At the r2SCAN level, the Ge–vacancy complex (Ge_Si–V_N) in β-Si3N4 (charge +3, on the N site with 3 Si at 1.73 Å, atom: N with 1 Ge at 1.75 Å and 2 Si at 1.76 Å, 1.8 Å from the defect) shows a ground-state q_Bader(N) of -1.99 e and a N Bader charge variation ΔQ with respect to the perfect lattice of 0.34 e.
At the r2SCAN level, the Hf–O complex (Hf_Al–O_N) in wurtzite AlN in P63mc (defect charge of -2) shows a Bader charge of one N atom 3.8 Å from the defect center of -2.40 e and a Bader charge of one Al atom 4.7 Å from the defect center of 2.39 e.